Computed values

Compound & Space group & Case & Method & Remark & Result \\
\hline
gaseous AlHMeCl & - & name: chlorohydrido(methyl)aluminium & ωB97M-V//ωB97X-D3(BJ) & - & proportion of Al 3p character in the extra electron's orbital in the optimised anion structure 55 %; proportion of Al 3s character in the extra electron's orbital in the optimised anion structure 19 %; proportion of H 1s character in the extra electron's orbital in the optimised anion structure 7 %; proportion of Cl 3p character in the extra electron's orbital in the optimised anion structure 6 %; excess-electron orbital weight outside the occupied free-atom shells (relaxed anion) 9 %; rms radius of the anion orbital holding the extra electron after geometry relaxation 2.2 Å \\
4H-SiC & P63mc & Ca(Si) center, on the 2a site with 4 C neighbours at a mean 1.88 Å & hybrid DFT (HSE06) & a further charge may be stable & lower limit of the stable charge states -2 e \\